{"formula": "an O vacancy with added H near the interface of amorphous HfO2 on amorphous InGaZnO4", "case": "1.9 Å into the amorphous HfO2 from interface 1", "xc": "HSE06", "remark": "one site in one model; includes a wider rearrangement of the stack; a lower structure may be missing; the passivant doesn't stay bonded at the defect; binding against interstitial H probably comes from the glass's unlike sites, not an attraction; not checked against measurements", "binding energy (positive if bound) relative to interstitial H 5.6 Å into the amorphous HfO2, Fermi level at mid-gap of amorphous InGaZnO4 [eV]": 0.37}